added Ba atom in a-La2O3, charge +2, mean over cells' lowest sites
functional: DFT (r2SCAN)
remark: a learned potential made the glass
Bader charge on the Ba atom: 1.53 e
net magnetic moment (spin): 0.0 μB